Crystal  Symmetry  System  Method  Remark  Result
LiCr(SeO3)2  P3  (01-11) surface  r2SCAN+U  may be polar  specific surface energy 0.70 J m⁻²
Au2SnSb  P4/mmm  -  G0W0@r2SCAN  -  hot-electron lifetime at 2 eV (G0W0) 9.1 fs; G0W0 electron inelastic mean free path at 2 eV 12.4 nm; G0W0 electron inelastic mean free path at 5 eV 3.3 nm; τ_h at 2 eV (G₀W₀) 8.5 fs; hole λ_inel (2 eV, G₀W₀) 9.4 nm
double perovskite Bi2FeCrO6  -  -  r2SCAN with the gap of HSE06, with independent particles  -  thin-film extinction coefficient (k) at λ = 248 nm 0.53; film RI at 248 nm 3.06
SrTaN2(10-11) slab  R-3m  -  DFT-r2SCAN  -  specific surface energy 0.93 J m⁻²
Y2Ir3Cu  R-3m  -  DFT-r2SCAN  -  theoretical electronic band gap 0.00 eV
GaO  P42/m  -  DFT-r2SCAN  -  bulk modulus K 88 GPa
Cr2TiV2O10  P-1  -  r2SCAN+U  -  bulk modulus K 91 GPa
BaNi4O8  R-3m  -  r2SCAN+U  -  rigidity modulus 46 GPa; modulus of elasticity in tension 119 GPa